Calculated properties

crystal	system	method	Sr Bader charge q (ground state) [e]
hexagonal lanthanum sesquioxide	Si on the La site paired with Sr on the La site, charge -2, atom: Sr with 7 O at 2.44 to 3.03 Å, part of the defect	DFT (r2SCAN)	1.58